Computed values

formula & functional & lowest indirect valley (X or L) energy above the direct valley [eV] \\
\hline
GaIn3Sb4 at −0.3% strain & HSE with spin-orbit coupling, exact exchange interpolated by composition & 0.259 \\
Ga3InAs4 structure under an imposed strain of +0.45% & HSE with spin-orbit coupling, exact exchange interpolated by composition & 0.564 \\